DFT results

monoclinic LiCuCl₄ in #14 | r2SCAN+rVV10 | calculated minimum direct energy gap: 0.74 eV
monoclinic InGaAl₂O₆ in #15 | r2SCAN | modulus of elasticity in shear: 66 GPa | modulus of elasticity in tension: 168 GPa
triclinic Cu₂₃VO₂₄ in #2 | r2SCAN+U | ΔH_f: -0.85 eV per atom
cubic Sc₆Al₂O in #225 | r2SCAN | volume per atom: 19.1 Å³ per atom